triclinic Na<sub>2</sub>InAsIBr<sub>5</sub> (No. 1)
functional: GGA-PBEsol
remark: doubtful
static k value: 30.1

Ge$_3$Se$_4$O$_2$ (P1, triclinic), -2.4% biaxial strain in the (010) plane
functional: GGA-PBEsol
static k value: 14.0